Calculated properties

r²SCAN+D3(BJ) run on Cl2H4MnOS (space group C2) finished: V/N = 14.6 Å^3/atom